Simulation summary

formula & symmetry & functional & lowest ω$_{opt}$(Γ) (< 0 if imaginary) [cm⁻¹] \\
\hline
MoCrSiGe & P2$_1$, #4 & MACE-MPA-0 (machine-learned potential) & 106.1 \\